DFT results

silanol-terminated SiO2 (α-cristobalite, (101) face) with 4.9 single ≡Si–OH sites per nm², C atom (in a molecule with no bond to the surface; bonded to N and 3 C; one of 2 alike) of intact adsorbed SiH2(NHtBu)2, adsorbed at an areal density of 0.61/nm² | PBEsol ΔSCF on r2SCAN+rVV10 geometries (remark: not checked against measurements) | core-level C 1s binding-energy shift (relative to C bonded to N and 3 C in gaseous SiH2(NHtBu)2) 0.31 eV